| Formula | Space group | System | Method | Remark | ⟨vF⟩ [×10⁵ m/s] |
|---|---|---|---|---|---|
| tetragonal Li-Ru-Sn compound LiRuSn4 | I4/mcm | r²SCAN geometry | LAK | - | 5.71 |
| hexagonal Sc-Pd-Sn compound ScPdSn | P-62c | r²SCAN geometry | r²SCAN | - | 3.23 |
| cubic Li-Pd-Ga compound LiPdGa2 | Fm-3m | r²SCAN geometry | LAK | - | 12.1 |
| orthorhombic La2Ir3Ge5 (lanthanum iridium germanide) | Ibam | r²SCAN meta-GGA geometry, axes labelled b, a, c from longest to shortest | r²SCAN | - | 3.93 |
| YRe2 | P63/mmc | r2SCAN structure | r2SCAN with spin–orbit coupling | - | 4.01 |
| tetragonal LaRuGe3 (lanthanum ruthenium germanide) | I4mm | r²SCAN geometry | PBEsol | - | 5.56 |
| cubic Sr-Bi compound Sr4Bi3 | I-43d | r²SCAN geometry | r2SCAN with spin–orbit coupling | without dispersion, so weakly bound layers or chains may lie too far apart | 2.85 |
| tetragonal Pt5TlSi (platinum thallium silicide) | P4/mmm | r²SCAN geometry | LAK | - | 6.44 |
| hexagonal La-Ir compound La7Ir3 | P63mc | r²SCAN geometry | PBEsol | - | 2.09 |
| orthorhombic Li4Sr3Sb4 (lithium strontium antimonide) | Immm | r2SCAN-optimized geometry with lattice parameters a < b < c | HSE06 | without dispersion, so weakly bound layers or chains may lie too far apart; its Fermi surface is small, so slight doping could change this greatly | 3.32 |
| monoclinic Ta-Pt compound TaPt3 | P21/m | r2SCAN-optimized geometry with lattice parameters a < b < c | PBEsol | - | 3.71 |
| cubic LuRh3C (lutetium rhodium carbide) | Pm-3m | r²SCAN geometry | HSE06 | - | 5.84 |
| C40 NbSi2 | P6222 | r2SCAN structure | PBEsol | - | 4.55 |
| tetragonal LuOs2Si2 (lutetium osmium silicide) | I4/mmm | r²SCAN geometry | PBEsol | - | 5.34 |
| CrSi2-type niobium digermanide | - | r²SCAN geometry | r2SCAN with spin–orbit coupling | - | 4.26 |
| B2 YMg | Pm-3m | r2SCAN structure | r²SCAN | - | 4.19 |